DFT results

[r²SCAN+rVV10] La6OsCl10 (lanthanum osmium chloride) in No. 2, 189Os Mössbauer parameters: quadrupole coupling (Os) = 62.99 mm/s, field gradient Vzz (Os) = 88.4 ×10²¹ V/m², field gradient's asymmetry (Os) = 0.19
[r²SCAN+rVV10] SrY6OsBr12 (strontium yttrium osmium bromide) in No. 148, 189Os Mössbauer parameters: quadrupole coupling (Os) = 16.47 mm/s, field gradient Vzz (Os) = 23.1 ×10²¹ V/m², field gradient's asymmetry (Os) = 0.00